Ba₂BiCu₂OP in Cm / SevenNet-0 (machine-learned potential) / volume 25.5 A^3/atom
InPd₃ in Pm3̄m, +1.2% biaxial strain parallel to (110) / SCAN+rVV10 / volume 15.9 A^3/atom
PrNiSi in I41md / HSE06 / volume 19.5 A^3/atom
BaPbSn2O6 in Pmm2 / r2SCAN / volume 14.0 A^3/atom
CoGeRu₃Si₂Zr₂ in Amm2 / r2SCAN / volume 15.0 A^3/atom
Au₂CoIn₂ in P3m1 / PET-OMat-S (machine-learned potential) / volume 19.6 A^3/atom
Ba6Bi3Se2 in I4/mmm / MACE-MPA-0 (machine-learned potential) / volume 48.3 A^3/atom
CsCl-type cobalt monosilicide in Pm3̄m, -4.5% biaxial strain parallel to (001) / r2SCAN-L / volume 10.5 A^3/atom